Calculated properties

| compound | system | functional | remark | onset energy of the oxygen K-edge NEXAFS spectrum at the 0.25 Mb level [eV] | absorption-weighted mean photon energy ⟨E⟩ at the O K edge from 528 to 548 eV [eV] | energy of the 1st of 2 peaks in the oxygen K-edge X-ray absorption spectrum [eV] | O K-edge NEXAFS peak energy (2nd peak out of 2) [eV] |
|---|---|---|---|---|---|---|---|
| InGaZnO4 (amorphous, low density, 5.53 g/cm³) | O atom (of a hydroxyl; neighbours Ga at 1.95 Å (which has 4 O), Ga at 2.17 Å (5 O), Zn at 2.20 Å (5 O); H at 0.976 Å; 0.98 Å from the defect) at interstitial H (charge +1; as a hydroxyl; nearest metals Ga at 2.4 Å, Ga at 2.6 Å, Zn at 2.6 Å, Zn at 2.9 Å and Ga at 3.0 Å), broadened by 1 eV, energy scale aligned to the experimental peak of ZnO | r2SCAN with a full core hole | such values missed their lab check; a learned potential made the glass | 534.07 | 539.24 | 536.2 | 539.9 |